Computed values

Cs2AgYBr6 (#87) (temperature: 300) was studied in Boltzmann equation in PET-MAD, on a structure that the potential relaxed and DFT didn't, where its mean width of the phonons, as a share of their frequency, at 300 K by the Boltzmann equation in a learned potential equals 27.35 %.

LiBeBO3(001) (#2) was studied in DFT (r2SCAN), where its surface energy equals 0.3 J/m2.

ordered Hf0.5Ti0.5O2 (#18) (temperature: 300, mass of: Ti, mass: 148.6) was studied in Boltzmann equation in r²SCAN, with Ti's mass set to 148.6, where its share of the lattice thermal conductivity that is tunnelling between modes at 300 K by the Boltzmann equation in r2SCAN, with one element's mass changed equals 9.00 %, its share of the heat-carrying phonons' scattering that is by four-phonon collisions at 300 K by the Boltzmann equation in r2SCAN, with one element's mass changed equals 10.0 %, its free path beyond which half of the heat is carried at 300 K by the Boltzmann equation in r2SCAN, with one element's mass changed equals 21.9 nm, its lattice thermal conductivity along a at 300 K by the Boltzmann equation in r2SCAN, with one element's mass changed equals 5.22 W/(m K), its lattice thermal conductivity along b at 300 K by the Boltzmann equation in r2SCAN, with one element's mass changed equals 5.56 W/(m K) and its lattice thermal conductivity along c at 300 K by the Boltzmann equation in r2SCAN, with one element's mass changed equals 3.64 W/(m K).

Within DFT (r2SCAN), AuCu3-type MgPd3(100) is found to have a surface energy of 1.6 J/m2.

When BaWO4 (I41/a) is measured, the density is 6.4 g/cm³ (tetragonal). Within DFT (r2SCAN), tetragonal barium tungsten oxide is found to have a density of 6.33 g/cm³, an energy above competing phases of -91 meV/atom and a cohesive energy of 6.44 eV/atom.

Ba4TiNb9O18(100) (#123) was studied in DFT (r2SCAN), where its surface energy equals 1.3 J/m2.

Within DFT (r2SCAN), stannite Cu2CdSnSe4 (I-42m) is found to have a net magnetic moment of 0.0 μB/atom.

LiBC (P63/mmc) was studied in optB86b-vdW, where its density equals 2.17 g/cm³ and its energy above competing phases equals -82 meV/atom.

Within DFT (r2SCAN), ErMnAl (#74) is found to have a shear modulus of 55 GPa and a Young's modulus of 131 GPa.

ordered Cd0.8Zn0.2Se (#160) was studied in DFT (r2SCAN), where its lattice thermal conductivity along a at 300 K by the Boltzmann equation in r2SCAN equals 4.52 W/(m K), its lattice thermal conductivity along b at 300 K by the Boltzmann equation in r2SCAN equals 4.52 W/(m K), its lattice thermal conductivity along c at 300 K by the Boltzmann equation in r2SCAN equals 4.51 W/(m K), its free path beyond which half of the heat is carried at 300 K by the Boltzmann equation in r2SCAN equals 97.4 nm, its mean lattice thermal conductivity with one isotope of each element at 300 K by the Boltzmann equation in r2SCAN equals 4.59 W/(m K) and its share of the heat-carrying phonons' scattering that is by four-phonon collisions at 300 K by the Boltzmann equation in r2SCAN equals 26.6 %.

Within MPB, on r²SCAN with the gap of HSE06, ordered Cd0.5Zn0.5Te0.25Se0.75 (#5) is found to have a least pitch of two waveguides at 1550 nm of 1538 nm.

Within DFT (r2SCAN), ScTi4Se8 (#5) is found to have a net magnetic moment of 0.0 μB/atom.

Within r²SCAN+rVV10, without spin-orbit coupling, over all directions, In7Te10 (#155) is found to have a mean electron effective mass of 0.89 m_e.

Within phonons alone in r²SCAN, at 300 K, ZrNbB2 (#38) is found to have a mean free path of electrons at 300 K in r2SCAN, with any correction for spin-orbit coupling of 8.8 nm and a phonon-limited resistivity at 300 K of 15.31 μΩ cm.

Within r²SCAN+rVV10, with independent particles, Er5Al (C2/m) is found to have a film's extinction coefficient k at 365 nm of 2.80 and a film's refractive index n at 365 nm of 1.88.

Within DFT (r2SCAN), Sc3InS6 (#146) is found to have a lattice thermal conductivity along a at 300 K by the Boltzmann equation in r2SCAN of 2.75 W/(m K), a lattice thermal conductivity along b at 300 K by the Boltzmann equation in r2SCAN of 2.75 W/(m K), a lattice thermal conductivity along c at 300 K by the Boltzmann equation in r2SCAN of 3.14 W/(m K), a free path beyond which half of the heat is carried at 300 K by the Boltzmann equation in r2SCAN of 47.9 nm, a mean lattice thermal conductivity with one isotope of each element at 300 K by the Boltzmann equation in r2SCAN of 2.88 W/(m K) and a share of the heat-carrying phonons' scattering that is by four-phonon collisions in r2SCAN at 300 K of 5.92 %.

ordered AgGa0.5Al0.5S2 (#82) was studied in r²SCAN+rVV10, where its net magnetic moment equals 0.0 μB/atom.

Within phonons alone in PBEsol, at 300 K, β-V2N (P-31m) is found to have a mean free path of electrons at 300 K of 4.3 nm.

La4SnBi2 (#122) was studied in DFT (PBEsol), where its formation energy equals -0.9 eV/atom.

Within DFT (r2SCAN), Y3Mg5 (Cmmm) is found to have a net magnetic moment of 0.0 μB/atom.

Within DFT (r2SCAN), thorium nitride bromide (ThNBr) (#129) is found to have a static dielectric constant of 20.

DyIr6B4 (#191) was studied in DFT (r2SCAN), where its shear modulus equals 131.1 GPa and its Young's modulus equals 336 GPa.

Er5Ni3Al3Ge4 (#59) was studied in DFT (r2SCAN) (remark: 4f moments left out), where its net magnetic moment equals 0.0 μB/atom.

Within HSE06, on the structure from r²SCAN+U, of the electrons alone, at long wavelengths, TiV3O9 (#12) is found to have a refractive index of 2.429 and a birefringence of 0.506.